First-principles data

Task: estimate the r2SCAN+U result for Ba4 Bi3 Fe1 O12 in #229.
Answer: electrons per atom (filled shells, Fe 3d) 5.7, band centre from the Fermi level (filled shells, Fe 3d) -6.34 eV, electrons per atom (filled shells, O 2p) 5.1 and band centre from the Fermi level (filled shells, O 2p) -3.01 eV